First-principles data

| formula | space group | system | theory | result |
|---|---|---|---|---|
| Mg2CdZnTe4 | Pmm2 | - | DFT-HSE06 | unit-cell parameter a 4.524 Å; b 9.075 Å; unit-cell edge length c 6.411 Å |
| TaPd | P4/nmm | point defect Ca_Ta, site fraction 1/16 | DFT-r2SCAN | unit-cell parameter a 3.293 Å; unit-cell edge length c 6.125 Å; average nearest-neighbor distance at the 14-coordinate dopant site 3.040 Å; volumetric strain based on volume per atom 1.284 % |
| NbRh | P2/m | - | DFT-r2SCAN | unit-cell parameter a 4.868 Å; b 2.836 Å; unit-cell edge length c 7.023 Å |
| Pt2Si3 | P63/mmc | point defect Rh_Si (6-fold site), 16.7% Rh-doped | DFT-r2SCAN | unit-cell parameter a 3.928 Å; unit-cell edge length c 12.00 Å; average nearest-neighbor distance at the 6-coordinate dopant site 2.691 Å; volumetric strain based on volume per atom 0.856 % |
| CaCuPtO4 | Imma | - | DFT-r2SCAN | unit-cell parameter a 6.027 Å; b 6.336 Å; unit-cell edge length c 9.385 Å |
| Ca3IrIn3Ge2 | P31m | - | DFT-r2SCAN | unit-cell parameter a 7.334 Å; unit-cell edge length c 4.398 Å |
| BaHBr2 | P2/m | Eu substituting for Ba (10-fold site), 1 in 8 | DFT-PBEsol | unit-cell parameter a 5.327 Å; b 5.374 Å; unit-cell edge length c 7.597 Å; average nearest-neighbor distance at the 10-coordinate dopant site 3.264 Å; volumetric strain based on volume per atom -1.745 % |
| NbRhAs2 | Pnma | - | DFT-r2SCAN | unit-cell parameter a 5.707 Å; b 3.556 Å; unit-cell edge length c 12.86 Å; density 8.798 g/cc; mean NN distance 2.490 Å; shortest interatomic contact 2.436 Å |
| Li6NCl3 | P-3m1 | point defect Se_Cl (site 1 of 2), site fraction 1/12 | DFT-r2SCAN | unit-cell parameter a 3.640 Å; unit-cell edge length c 12.32 Å; average nearest-neighbor distance at the 6-coordinate dopant site 2.440 Å; volumetric strain based on volume per atom 0.670 % |
| Mg2Cd5STe6 | Cm | - | DFT-r2SCAN | unit-cell parameter a 32.53 Å; b 4.552 Å; unit-cell edge length c 6.391 Å |
| SrPt4Ga2Al | R-3m | - | DFT-r2SCAN | unit-cell parameter a 4.285 Å; unit-cell edge length c 27.48 Å |
| Mg3Sc9O2 | P-3m1 | - | DFT-r2SCAN | unit-cell parameter a 6.397 Å; unit-cell edge length c 7.843 Å |